OH-terminated amorphous SiO₂ (4.1 OH nm⁻²), N atom (in C16H41HfN4; bonded to 2 C and Hf; N-C 1.45 to 1.46 Å, N-Hf 2.08 Å; one of 2 alike) of reacted Hf(NEt2)4 (turned into C16H41HfN4 (with H from the slab, on O)), coverage = 0.34/nm2
functional: HSE06 ΔSCF on r²SCAN+rVV10 geometries
remark: not checked against measurements; one small patch, and a learned potential made the glass; the surface is metastable, as it has a lower form; other products may be lower
core-level N 1s binding-energy shift (relative to N bonded to 2 C and Hf in gaseous Hf(NEt2)4): -0.14 eV

h-BN on monolayer WSe2, N atom (bonded to 3 B at 1.44 Å; 5.1 Å into the h-BN from the interface) in a stack
functional: HSE06 ΔSCF on HSE06+D3(BJ) geometries
remark: atoms' shifts narrowly missed their lab check; one small model of the interface
core-level N 1s binding-energy shift (relative to the mean line inside the h-BN): 0.00 eV

bare CoSi2(111), ending in a Si-Co-Si trilayer, N atom (in C6H18N3Si; bonded to 2 C and Si) of reacted SiH(NMe2)3 (split into C6H18N3Si (on Co and Si) and H (on Co)), coverage 0.91 per nm²
functional: RPBE ΔSCF on r²SCAN+rVV10 geometries
remark: not checked against measurements; other products may be lower; the hole is probably overscreened in this small cell
N 1s core-level shift relative to N bonded to 2 C and Si in gas-phase SiH(NMe2)3, with the work function of the adsorbate-free surface added: 0.36 eV

bare monoclinic ZrO2(-111), N atom (in C6H18N3Zr; bonded to 2 C and Zr, and to Zr of the surface; N-C 1.46 to 1.47 Å, N-Zr 2.24 Å, N-surface Zr 2.32 Å) of reacted Zr(NMe2)4 (split into C6H18N3Zr (on O and Zr) and C2H6N (on Zr)), coverage 0.75 per nm²
functional: r²SCAN ΔSCF on r²SCAN+rVV10 geometries
remark: not checked against measurements; other products may be lower
N 1s XPS chemical shift referenced to nitrogen bonded to 2 C and Zr in gaseous tetrakis(dimethylamido)zirconium(IV): 0.36 eV
initial-state component of the N 1s chemical shift with respect to nitrogen bonded to 2 C and one Zr in gaseous tetrakis(dimethylamino)zirconium: 1.46 eV
final-state (screening) part of the N 1s shift (relative to N bonded to 2 C and Zr in gaseous Zr(NMe2)4): -1.10 eV

adsorbate-free Mo(110), N atom (bonded to H and 2 C, and to Mo of the surface) of intact adsorbed HNMe2, coverage = 0.89/nm2
functional: PBEsol ΔSCF on r²SCAN+rVV10 geometries
remark: not checked against measurements
core-level N 1s binding-energy shift (relative to N bonded to H and 2 C in gaseous HNMe2, after adding the adsorbate-free surface's work function): -0.13 eV

Ru(0001) with a quarter monolayer of atomic oxygen adsorbed at hcp hollows in a (2×2) arrangement, N atom (bonded to 2 C and Zr; one of 2 alike) of intact adsorbed Zr(NMe2)4, coverage = 0.99/nm2
functional: r²SCAN ΔSCF on r²SCAN+rVV10 geometries
remark: not checked against measurements; the hole is probably overscreened in this small cell
N 1s XPS chemical shift vs. N bonded to 2 C and Zr in gas-phase Zr[N(CH3)2]4 (adsorbate-free surface work function added): 0.00 eV
final-state (screening) part of the N 1s shift (relative to N bonded to 2 C and Zr in gaseous Zr(NMe2)4, after adding the adsorbate-free surface's work function): -1.64 eV

β-Si₃N₄ (0001) facet functionalized with NH₂ at 6.0/nm² and NH at 6.0/nm², N atom (in F4H2NW; bonded to 2 H and W) of the adsorbed product of the step N-WF5* + NH3 → N-WF4(NH2)* + HF (earlier: WF6 binds at N-H and loses F as HF), coverage = 0.67/nm2
functional: r²SCAN ΔSCF on r²SCAN+rVV10 geometries
remark: not checked against measurements; the product may have lower forms
N 1s core-level shift with respect to N bound to 3 H atoms in gaseous NH₃: -3.45 eV
N 1s initial-state shift vs. N bound to 3 H in NH₃(g): -0.63 eV
final-state relaxation contribution to the N 1s chemical shift from nitrogen bonded to 3 hydrogen atoms in the free NH₃ molecule: -2.82 eV

pristine RuAl(110), N atom (bonded to 2 C and Ta, and to Ru of the surface; one of 2 alike) of intact adsorbed Ta(NMe2)5, coverage = 1.00/nm2
functional: r²SCAN ΔSCF on r²SCAN+rVV10 geometries
remark: not checked against measurements; at best metastable, as a reacted form is lower
core-level N 1s binding-energy shift (relative to N bonded to 2 C and Ta in gaseous Ta(NMe2)5, 1.44, 1.45 and 2.03 Å from its heavy neighbours, after adding the adsorbate-free surface's work function): 0.51 eV
initial-state part of the N 1s shift (relative to N bonded to 2 C and Ta in gaseous Ta(NMe2)5, 1.44, 1.45 and 2.03 Å from its heavy neighbours, after adding the adsorbate-free surface's work function): 2.64 eV
final-state (screening) part of the N 1s shift (relative to N bonded to 2 C and Ta in gaseous Ta(NMe2)5, 1.44, 1.45 and 2.03 Å from its heavy neighbours, after adding the adsorbate-free surface's work function): -2.13 eV

adsorbate-free Co(0001), N atom (in N2; bonded to N) of reacted N2O (split into N2 (on Co) and O (on Co)), coverage = 1.19/nm2
functional: RPBE ΔSCF on r²SCAN+rVV10 geometries
remark: not checked against measurements; other products may be lower
core-level N 1s binding-energy shift (relative to N bonded to N and O in gaseous N2O, after adding the adsorbate-free surface's work function): -8.62 eV

SiO₂/GaN structure with polar interfaces, N atom (bonded to 4 Ga at 1.94 to 1.95 Å; 5.0 Å from the defect's centre; 4.0 Å into the GaN from the interface at the Ga face (0001) of GaN) at interstitial H (charge -1; 5.2 Å into the GaN from the interface at the Ga face (0001) of GaN) in a stack
functional: HSE06 ΔSCF
remark: atoms' shifts narrowly missed their lab check; one small model of the interface
EB(N 1s) − ⟨EB⟩(N 1s inside defect-free GaN): -0.36 eV

ordered Hf₀.₅Zr₀.₅O₂ (space group No. 7), N_O-Ga_Hf complex, polar orthorhombic phase, Hf and Zr in alternate (001) planes, charge -2, on the O site with 2 Hf at 2.12 to 2.24 Å and 2 Zr at 2.15 to 2.26 Å, atom: N with 1 Ga at 1.95 Å, 2 Zr at 2.14 to 2.22 Å and 1 Hf at 2.19 Å, part of the defect
functional: PBEsol ΔSCF on r²SCAN geometries
remark: such values missed their lab check
N 1s XPS chemical shift vs. N on the O site (q = -1): 0.06 eV

wurtzite GaN (space group No. 186), P_N-Ge_Ga complex, charge +1, atom: N with 1 Ge at 1.88 Å and 3 Ga at 1.96 to 2.00 Å, 1.9 Å from the defect
functional: r²SCAN ΔSCF
remark: such values missed their lab check
N 1s core-electron binding energy shift (ΔCEBE) relative to the pristine lattice: 0.89 eV
initial-state component of the nitrogen 1s XPS chemical shift, referenced to the defect-free host: 0.96 eV
final-state term of the N 1s CLS (referenced to the defect-free bulk): -0.07 eV

pristine NiAl(110), N atom (bonded to 3 C, and to Al of the surface) of intact adsorbed NMe3, coverage = 1.08/nm2
functional: r²SCAN ΔSCF on r²SCAN+rVV10 geometries
remark: not checked against measurements; the hole is probably overscreened in this small cell
core-level N 1s binding-energy shift (relative to N bonded to 3 C in gaseous NMe3, after adding the adsorbate-free surface's work function): 0.53 eV
final-state (screening) part of the N 1s shift (relative to N bonded to 3 C in gaseous NMe3, after adding the adsorbate-free surface's work function): -2.42 eV

unpassivated silicon (100) in the p(2×2) tilted-dimer structure, N atom (bonded to N, and to Si of the surface) of intact adsorbed N2O, coverage = 0.85/nm2
functional: HSE06 ΔSCF on r²SCAN+rVV10 geometries
remark: not checked against measurements; at best metastable, as a reacted form is lower; less sure, as electrons probably drifted into a level that the hole pulls down
N 1s binding energy shift relative to N bonded to N in gas-phase N₂O: -6.30 eV

Si₃N₄/GaN structure with polar interfaces, N atom (bonded to 1 H at 1.03 Å, 2 Si at 1.84 to 2.10 Å and 1 Ga at 2.03 Å; 3.4 Å from the defect's centre; 1.4 Å into the amorphous Si3N4 from the interface at the Ga face (0001) of GaN) at a Ga dangling bond (backed by three N) (charge -1; 0.5 Å into the GaN from the interface at the Ga face (0001) of GaN) in a stack
functional: PBEsol ΔSCF on HSE06 geometries
remark: atoms' shifts narrowly missed their lab check; one small model of the interface; the defect has rebonded away from its first site; includes this model's interface dipole
EB(N 1s) − ⟨EB⟩(N 1s inside defect-free GaN): 0.47 eV
ΔE_init(N 1s) relative to the mean binding energy inside defect-free GaN: 0.06 eV
contribution of final-state effects to the nitrogen 1s XPS peak shift from the mean position inside the GaN without the defect: 0.41 eV

wurtzite AlN (space group No. 186), Y_Al defect, charge 0, atom: N with 3 Al at 1.85 to 1.86 Å and 1 Y at 2.16 Å, 2.2 Å from the defect
functional: r²SCAN ΔSCF
remark: such values missed their lab check
N 1s core-electron binding energy shift (ΔCEBE) relative to the pristine lattice: -0.59 eV
initial-state component of the nitrogen 1s XPS chemical shift, referenced to the defect-free host: -0.49 eV
final-state term of the N 1s CLS (referenced to the defect-free bulk): -0.10 eV